Calculated properties

| Formula | Symmetry | System | Functional | Remark | Result |
|---|---|---|---|---|---|
| TaTiCo4Al2 | P4/mmm | periodic 2/2 multilayer | PBE | doubtful | largest local magnetic moment (spin contribution) 0.481 μ_B |
| NaAlS2 | P3m1 | - | GW (G₀W₀@PBE) | - | calculated band-gap energy 2.26 eV |
| GaSe | - | sheet, two layers, parallel, Se over Se | PBE+D3(BJ) | - | lattice parameter a 3.767 angstrom; average distance from each atom to its closest neighbor 2.460 angstrom; thickness t measured between outermost atomic centres 13.40 angstrom; distance between the centres of the two layers 8.594 angstrom |
| Cd4S2TeSe | P-4m2 | periodic 2/2 multilayer | PBEsol | - | volume per atom 27.9 Å³/atom |
| CsSnCl2Br | P4/mmm | - | PET-OMat-S (machine-learned potential) | - | ΔE_f -1.54 eV per atom |
| KNaLi2Te2 | Pccm | periodic 2/2 multilayer | PBEsol | - | crystallographic density D_x 3.414 g/cm^3; average distance from each atom to its closest neighbor 2.977 angstrom; lattice parameter a 7.475 angstrom; b-axis lattice constant 13.07 angstrom; unit-cell parameter c 6.596 angstrom; average distance d_avg from K to the 9 nearest atoms 3.466 angstrom |
| GeSe | - | 2D form, 2L, θ = 180°, Ge-over-hollow registry | rev-vdW-DF2 | - | lattice parameter a 3.658 angstrom; average distance from each atom to its closest neighbor 2.554 angstrom; thickness t measured between outermost atomic centres 5.967 angstrom; distance between the centres of the two layers 4.532 angstrom |
| Zn2Cd2S2TeSe | P-42_1m | periodic 2/2 multilayer | PBEsol | - | CBM effective mass 0.09 m₀ |
| ZrNbCN | P4/mmm | periodic 1/1 multilayer | PBE | - | N(E) within ~0.4 eV of E_F 0.375 states/eV per atom |
| LiSbS3 | R3c | - | PBEsol | - | ΔE_f -0.40 eV per atom |
| In4AlGaSb6 | P3m1 | periodic 1/1 multilayer | PBE | - | bulk modulus B 39 GPa |
| Zn2SeS | P-4m2 | - | PET-OMAD-S+D3(BJ) (machine-learned potential) | - | ΔE_f -0.73 eV per atom |
| AlGaPAs | Pmm2 | periodic 3/3 multilayer | LDA | - | hole eff. mass (directional harmonic avg.) 0.221 m₀ |
| Fe2Pt3PdNi2 | Pmm2 | - | PBE | - | lattice parameter a 3.773 angstrom; b-axis lattice constant 3.839 angstrom; unit-cell parameter c 7.564 angstrom; crystallographic density D_x 13.95 g/cm^3; average distance from each atom to its closest neighbor 2.625 angstrom; average distance d_avg from Fe to the 12 nearest atoms 2.686 angstrom |
| WMoP2As2 | Cm | - | r²SCAN | - | lattice parameter a 11.47 angstrom; b-axis lattice constant 3.230 angstrom; unit-cell parameter c 5.163 angstrom; crystallographic density D_x 8.538 g/cm^3; average distance from each atom to its closest neighbor 2.354 angstrom; conventional-cell β 90.60 ° |
| Ta2AsP | Imm2 | - | SevenNet-0 (machine-learned potential) | - | bulk modulus B 176 GPa |